- CrOF (space group Cmcm): r²SCAN+U+rVV10 (remark: without LO-TO splitting) top optical phonon 639 cm⁻¹